Simulation summary

A thin (001)-oriented layer of barium iridium arsenide (BaIrAs2) (about 11 Å thick (on the ordered crystal's own axes), with Ni for the outermost Ir) was studied in PBEsol, where its work function equals 3.35 eV.
The (11-20) face of yttrium platinum telluride (Y2PtTe) [No. 160] (8.3 Å film) was studied in r2SCAN+SOC, where its work function equals 3.40 eV.
Within HSEsol, the (010) face of chromium molybdenum arsenide (CrMoAs2) [No. 26] (12.5 Å film) is found to have a work function of 3.23 eV.
Within AM05, the (010) face of LaPdCuSn2 intermetallic [No. 11] (8.9 Å film) is found to have a work function of 3.72 eV.
Within r2SCAN, the (110) face of Ta3Mo4Cr intermetallic [No. 123] (4.5 Å film) is found to have a work function of 4.55 eV.
The (10-10) face of Ba2Rh intermetallic [No. 164] (15.4 Å film) was studied in r2SCAN, where its work function equals 1.83 eV.
Within HSE06, a thin (110)-oriented layer of ScPt2In intermetallic (about 7 Å thick, with Sn for the outermost In) (remark: doubtful) is found to have a work function of 4.30 eV.
The (100) face of indium telluride (In2Te) [No. 63] (6.5 Å film) was studied in SCAN+rVV10, where its work function equals 4.28 eV.
Within HSE06, a thin (001)-oriented layer of Ti4CSb2 (about 14 Å thick (on the ordered crystal's own axes)) is found to have a work function of 3.72 eV.
The (001) surface of Co2PtNi8 [C2/m] (5.4 Å film) was studied in PBEsol+SOC, where its work function equals 4.41 eV.
Within r2SCAN+rVV10, Ni substituting for Pt in a sheet of PtPdTe3S (1 in 4) (remark: doubtful) is found to have a work function of 4.55 eV.
A thin (001)-oriented layer of SrMg6La5 intermetallic (about 8 Å thick ({110} on the underlying cubic axes), with Lu for the outermost La) was studied in PBEsol+SOC, where its work function equals 3.46 eV.
Within rev-vdW-DF2, the (100) face of SrMgAg intermetallic [No. 129] (11.3 Å film) is found to have a work function of 3.26 eV.
Within HSE06, the (110) face of PtAgCu2 intermetallic [No. 123] (5.9 Å film) is found to have a work function of 4.72 eV.
The (100) face of holmium cobalt silicide (HoCo2Si2) [No. 139] (3.8 Å film) was studied in PBEsol, where its work function equals 4.20 eV.
The (100) face of tantalum vanadium silicide (TaVSi) [No. 129] (12.3 Å film) was studied in MS0, where its work function equals 4.28 eV.